Calculated properties

Task: estimate the r2SCAN meta-GGA result for Ca solute in palladium silicide (Pd2Si) (space group P-62m, No. 189) (rich limits from the elemental reference phases or the onset of spontaneous vacancy formation, neglecting secondary compound phases) (remark: this method missed its lab check; this route is in doubt).
Answer: activation energy for Pd-vacancy-mediated diffusion at equilibrium under Pd-rich conditions, referenced to the most stable site 3.69 eV and equilibrium E_a for Pd-vacancy-assisted diffusion from the ground-state site, Si-rich 1.31 eV

Task: estimate the r²SCAN ΔSCF on HSE06 geometries result for a Si atom (bonded to 3 N at 1.76 to 1.86 Å and 1 Si at 2.48 Å; 1.8 Å from the defect's centre; 4.7 Å into the amorphous Si3N4 from the interface at the metal face (0001) of Al0.25Ga0.75N) at an N vacancy (charge -1; 5.3 Å into the amorphous Si3N4 from the interface at the N face (000-1) of Al0.25Ga0.75N) in a stack of Si3N4 on the polar faces of Al0.25Ga0.75N (remark: atoms' shifts narrowly missed their lab check; one small model of the interface; the frozen core made Si's shifts 12% too large in test molecules).
Answer: Si 2p binding energy shift relative to the average inside the defect-free amorphous Si3N4 -1.89 eV

Task: estimate the harmonic transition-state theory on optB88-vdW//rev-vdW-DF2 result for the bond-breaking step that turns adsorbed SiF3CH3 into adsorbed SiF2CH3 plus fluorine adatom on Co/Si-terminated CoSi2(110) (remark: the same calculation in rev-vdW-DF2 missed its lab check on barriers).
Answer: base-10 logarithm of the forward reaction rate constant in s⁻¹ at 200 °C 0.7, base-10 logarithm of the forward reaction rate constant in s⁻¹ at 300 °C 2.7, base-10 logarithm of the forward reaction rate constant in s⁻¹ at 400 °C 4.1, log₁₀(k_−1/s⁻¹), reverse step, per site with θ = 1 for each reacting adsorbate, T = 300 °C 2.1 and log₁₀ of the surface reaction probability per collision from the gas phase at 300 °C -9.7

Task: estimate the binary-encounter-Bethe (BEB) theory on G0W0 levels//ωB97X-D3(BJ) result for gaseous SiOCl2 (name: dichlorooxosilicon) (remark: not checked against measurements).
Answer: k_ion (Maxwellian electrons, k_BT = 2 eV) 1.2e-16 m³/s, k_ion (Maxwellian electrons, k_BT = 3 eV) 1.4e-15 m³/s, k_ion (Maxwellian electrons, k_BT = 5 eV) 1.1e-14 m³/s and k_ion (Maxwellian electrons, k_BT = 10 eV) 6.6e-14 m³/s

Task: estimate the r²SCAN+rVV10//rev-vdW-DF2 result for NO(ad) on a Mo(110) slab preloaded with 2.3 C5H4Et groups per nm² (1.75 nm² surface supercell) (remark: the same calculation in rev-vdW-DF2 missed its lab check on clean surfaces; the clean surface's cell may differ in width).
Answer: adsorption energy relative to that on the clean surface (positive = destabilized) 0.06 eV

Task: estimate the CCSD(T)//ωB97X-D3(BJ) result for the gas-phase formation of SiH2IOCH2CH3 and HI from SiH2I2 and CH3CH2OH by protonolysis.
Answer: 298 K reaction enthalpy -30.8 kJ mol⁻¹

Task: estimate the HSE06 ΔSCF on r²SCAN+rVV10 geometries result for a C atom (in C11H13Hf; bonded to 3 H and Hf) of reacted HfCp2Me2 (split into C11H13FHf (with F from the slab, with no bond to the surface) and CH3 (on Si)) on β-Si3N4(0001) with 6.0 F and 6.0 NH per nm² (coverage 0.67 per nm²) (remark: its lab check passed, but had no case like this; other products may be lower).
Answer: C 1s binding energy (referenced to the vacuum level of the adsorbate-free surface, calibrated to one measured line) 288.43 eV

Task: estimate the HSE06 hybrid DFT result for a near-interface interstitial H atom in the pseudomorphic Al0.5Ga0.5N-on-GaN(0001) stack (GaN side of interface 1 ((0001) Ga face, adjoining Al0.5Ga0.5N), distance 5.3 Å, bonded neighbors 1 N for charge +1 and 3 Ga for charge -1) (remark: one site in one model).
Answer: d_min of the H atom (bond to Ga, q = -1) 1.832 Å